[HSE06 on r2SCAN geometries] amorphous InGaZnO4 of low density (4.75 g/cm³), Ga atom (bonded to 4 O; 3.25 Å from the defect) at interstitial H (charge -1; as a hydroxyl; nearest metals Ga at 2.4 Å, Zn at 2.6 Å, In at 2.6 Å, Ga at 3.0 Å and Ga at 3.1 Å) (remark: such values missed their lab check; a learned potential made the glass; metals trap two of the electrons, and in HSE06 such forms are almost never as stable as charge +1; includes a lasting rearrangement of the glass): ⁷¹Ga quadrupolar coupling constant C_Q = 29.3 MHz